First-principles data

## CHC(O)CCHCHC adsorbed on the Pt (111) facet
rev-vdW-DF2 results
d(C_ads–Pt_surf), shortest: 1.97 angstrom
longest carbon-carbon bond length in the adsorbate: 1.50 angstrom
C–O bond length in the adsorbate: 1.22 angstrom